First-principles data

[r2SCAN] K2Se3 [Cmc21], -3% biaxial strain in the (010) plane: hole mass (harmonic mean over directions) = 1.469 m_e, energy relative to the unstrained cell = 6.344 meV/atom, mean in-plane stress, positive in tension = -1.118 GPa
[PBEsol] SrHfO3 [Imma], +3% biaxial strain in the (001) plane (remark: doubtful): hole mass (harmonic mean over directions) = 2.194 m_e
[LDA] GaSc3O6 [R3], at the lattice parameters of In3GaO6: hole mass (harmonic mean over directions) = 1.176 m_e
[vdW-DF] AgRbGeF6 [P3m1] (remark: doubtful: it relaxed to a cell whose proportions differ from the given one's by over 8%): hole mass (harmonic mean over directions) = 5.896 m_e
[r2SCAN] Al2Ga3InSb6 [P3m1] (remark: doubtful: the gap is so narrow that the bands may be inverted): hole mass (harmonic mean over directions) = 0.093 m_e
[PBE+D3(BJ)] PtSnS4 [C2/m], (001) biaxial strain, ε = +1.5% (remark: doubtful): hole mass (harmonic mean over directions) = 0.727 m_e
[r2SCAN] Sc3In3AlN7 [Cm], +3% biaxial strain in the (001) plane (remark: doubtful): hole mass (harmonic mean over directions) = 0.808 m_e, energy relative to the unstrained cell = 26.46 meV/atom
[r2SCAN] Ti2HfPb3O9 [Pm] (remark: doubtful): hole mass (harmonic mean over directions) = 0.536 m_e
[r2SCAN] ScYSi2O7 [C2] (remark: doubtful): hole mass (harmonic mean over directions) = 2.507 m_e
[r2SCAN] ordered Mg0.5Zn0.5Si0.5Ge0.5O3 [R3], (0001) biaxial strain, ε = +1.5% (remark: doubtful): hole mass (harmonic mean over directions) = 3.255 m_e
[optB86b-vdW] ordered K1.5Na0.5TeO3 [P-3], (0001) plane strained biaxially by -3.6%, remaining dimensions unchanged: hole mass (harmonic mean over directions) = 2.072 m_e
[PBE] marcasite ferrous disulfide (remark: doubtful): hole mass (harmonic mean over directions) = 0.955 m_e
[PBEsol] CdMgHF3 [Cmcm], (001) plane strained biaxially by +1.5%, remaining dimensions unchanged (remark: doubtful): hole mass (harmonic mean over directions) = 2.517 m_e
[LDA] SnCdF4 [R-3m] (remark: doubtful): hole mass (harmonic mean over directions) = 2.937 m_e
[r2SCAN] TlScS2 [P63/mmc]: hole mass (harmonic mean over directions) = 0.349 m_e
[PBE+D3(BJ)+U] ZnK2SiSe4 [I-4]: hole mass (harmonic mean over directions) = 0.766 m_e